DFT results

ZrTaSi (P-62m); SevenNet-l3i5 (machine-learned potential); ΔE_f: -0.66 eV per atom